Simulation summary

NbSSe, free-standing 2D crystal, +1.5% in-plane uniaxial strain perpendicular to the shortest lattice vector
functional: LDA
near-Fermi-level density of states (DOS, window half-width ≈ 0.2 eV): 0.893 states/eV per atom
strain energy per atom: 1.858 meV/atom
2D uniaxial stress σ (positive in tension): 1.369 N/m

Mo2ReS3Se3, free-standing 2D crystal, in-plane εxx = εyy = +1%
functional: PBE
near-Fermi-level density of states (DOS, window half-width ≈ 0.2 eV): 0.418 states/eV per atom
strain energy per atom: 1.734 meV/atom
avg. in-plane σ2D (tension > 0): 1.065 N/m

ordered EuGa0.5Al1.5 (R-3m, No. 166)
functional: PBEsol
remark: doubtful
near-Fermi-level density of states (DOS, window half-width ≈ 0.2 eV): 1.191 states/eV per atom
spin polarisation near the Fermi level: 64.34 %

CuZnAs (F-43m, No. 216), (001) in-plane biaxial strain of +2%, no out-of-plane cell relaxation
functional: PBEsol
near-Fermi-level density of states (DOS, window half-width ≈ 0.2 eV): 0.127 states/eV per atom
strain energy per atom: 7.043 meV/atom
average in-plane stress (tensile positive): 3.376 GPa

ordered Sn0.5Ge0.5 (P3m1, No. 156)
functional: SCAN
remark: doubtful
near-Fermi-level density of states (DOS, window half-width ≈ 0.2 eV): 0.126 states/eV per atom

TaNbCN (R3m)
functional: PBEsol
near-Fermi-level density of states (DOS, window half-width ≈ 0.2 eV): 0.294 states/eV per atom
average Fermi velocity: 7.786 10⁵ m/s

SrAl2PbO6 (P4/mmm)
functional: LAK
near-Fermi-level density of states (DOS, window half-width ≈ 0.2 eV): 0.509 states/eV per atom

zirconium nitride bromide (Cmmm, No. 65), at a pressure of 6 GPa
functional: PBE
near-Fermi-level density of states (DOS, window half-width ≈ 0.2 eV): 0.252 states/eV per atom

ordered Hf0.25Zr0.75Si (Pm, No. 6), in the HfTi3Si4 lattice
functional: PBEsol
near-Fermi-level density of states (DOS, window half-width ≈ 0.2 eV): 0.226 states/eV per atom

VTiGe2Si2 (F222, No. 22)
functional: LDA
near-Fermi-level density of states (DOS, window half-width ≈ 0.2 eV): 0.353 states/eV per atom

TiCrCSi (R3m)
functional: rSCAN
near-Fermi-level density of states (DOS, window half-width ≈ 0.2 eV): 0.921 states/eV per atom
average Fermi velocity: 2.364 10⁵ m/s

Ni4GeSi3 (Pm)
functional: PW91
near-Fermi-level density of states (DOS, window half-width ≈ 0.2 eV): 0.275 states/eV per atom

1T-vanadium ditelluride (P-3m1, No. 164)
functional: PBE
near-Fermi-level density of states (DOS, window half-width ≈ 0.2 eV): 0.684 states/eV per atom
spin polarisation near the Fermi level: 1.66 %
maximum spin magnetic moment on a single atom: 0.675 μB

SrFeCO2 (P4/mmm)
functional: r2SCAN
near-Fermi-level density of states (DOS, window half-width ≈ 0.2 eV): 0.240 states/eV per atom
spin polarisation near the Fermi level: 13.68 %
maximum spin magnetic moment on a single atom: 2.778 μB

TaVTe8 (P422), +3.6% biaxial strain in the (110) plane
functional: PBE
near-Fermi-level density of states (DOS, window half-width ≈ 0.2 eV): 0.282 states/eV per atom
spin polarisation near the Fermi level: -5.64 %
maximum spin magnetic moment on a single atom: 1.018 μB
strain energy per atom: 15.60 meV/atom
average in-plane stress (tensile positive): 2.177 GPa

A15 Cr3Pt, P42/mmc starting geometry
functional: AM05
near-Fermi-level density of states (DOS, window half-width ≈ 0.2 eV): 1.500 states/eV per atom
relative total energy (Pm-3n phase taken as zero): 0.000 meV/atom

InAlNSb (Cm, No. 8)
functional: vdW-DF-cx
near-Fermi-level density of states (DOS, window half-width ≈ 0.2 eV): 0.239 states/eV per atom

samarium monotelluride (Fm-3m, No. 225)
functional: r2SCAN
near-Fermi-level density of states (DOS, window half-width ≈ 0.2 eV): 1.021 states/eV per atom
average Fermi velocity: 1.658 10⁵ m/s
spin polarisation near the Fermi level: 83.80 %
maximum spin magnetic moment on a single atom: 5.458 μB

Sr2BiTaO6 (P4/mmm, No. 123), at a pressure of 3 GPa
functional: PBE
near-Fermi-level density of states (DOS, window half-width ≈ 0.2 eV): 0.098 states/eV per atom

alpha-tungsten disilicide, -0.8% equibiaxial strain in (001)
functional: PBE+SOC
near-Fermi-level density of states (DOS, window half-width ≈ 0.2 eV): 0.093 states/eV per atom

Ge2Au2Te5 (P-3m1), on the lattice of Ge2Sb2Te5
functional: optB88-vdW
remark: doubtful
near-Fermi-level density of states (DOS, window half-width ≈ 0.2 eV): 0.825 states/eV per atom

ordered Zr0.5Hf0.5WSi2 (Pmm2, No. 25), at a pressure of 4 GPa
functional: LDA
near-Fermi-level density of states (DOS, window half-width ≈ 0.2 eV): 0.333 states/eV per atom

MoCSi (I4mm, No. 107), (001) in-plane biaxial strain of +1.6%, no out-of-plane cell relaxation
functional: PBEsol
near-Fermi-level density of states (DOS, window half-width ≈ 0.2 eV): 0.433 states/eV per atom
average Fermi velocity: 4.415 10⁵ m/s
strain energy per atom: 6.536 meV/atom
average in-plane stress (tensile positive): 5.752 GPa

LiAg2 (Fd-3m, No. 227), +2% equibiaxial strain in (001)
functional: WC
near-Fermi-level density of states (DOS, window half-width ≈ 0.2 eV): 0.321 states/eV per atom

Sr2TiTaO6 (P4/mmm)
functional: r2SCAN
near-Fermi-level density of states (DOS, window half-width ≈ 0.2 eV): 0.216 states/eV per atom

TaSbS5 (I4mm, No. 107)
functional: PBEsol
remark: doubtful: it relaxed to a cell whose proportions differ from the given one's by over 8%
near-Fermi-level density of states (DOS, window half-width ≈ 0.2 eV): 0.434 states/eV per atom

CuSnO2 (P4mm, No. 99)
functional: vdW-DF-cx
remark: doubtful: it relaxed to a cell whose proportions differ from the given one's by over 8%
near-Fermi-level density of states (DOS, window half-width ≈ 0.2 eV): 0.482 states/eV per atom
average Fermi velocity: 3.227 10⁵ m/s

LiAg3 (I4/mmm), +1.5% biaxial strain in the (001) plane, other dimensions held
functional: revPBE+D3(BJ)
near-Fermi-level density of states (DOS, window half-width ≈ 0.2 eV): 0.294 states/eV per atom
average Fermi velocity: 10.76 10⁵ m/s

GaPbTe (R-3m), -1% biaxial strain in the (0001) plane
functional: r²SCAN+rVV10
near-Fermi-level density of states (DOS, window half-width ≈ 0.2 eV): 0.468 states/eV per atom
strain energy per atom: 1.431 meV/atom
average in-plane stress (tensile positive): -0.666 GPa

bcc iron (Im-3m, No. 229), bcc starting configuration
functional: LDA
near-Fermi-level density of states (DOS, window half-width ≈ 0.2 eV): 0.975 states/eV per atom
average Fermi velocity: 3.970 10⁵ m/s
spin polarisation near the Fermi level: 44.96 %
maximum spin magnetic moment on a single atom: 2.196 μB
measured: ordered moment 2.22 μB (bcc, for Fe, polarised neutron diffraction)

NbSi3C4 (P3m1, No. 156)
functional: PBEsol
near-Fermi-level density of states (DOS, window half-width ≈ 0.2 eV): 0.325 states/eV per atom

Ni (Fm-3m), +2.25% shear strain between [110] and [001]
functional: LDA
near-Fermi-level density of states (DOS, window half-width ≈ 0.2 eV): 1.621 states/eV per atom
average Fermi velocity: 2.884 10⁵ m/s
spin polarisation near the Fermi level: -78.06 %
maximum spin magnetic moment on a single atom: 0.616 μB
strain energy per atom: 2.605 meV/atom
shear stress σs: 3.630 GPa
measured: unstrained Ni (fcc, Fm-3m): ordered moment 0.6 μB (for Ni, 0 K, neutron diffraction)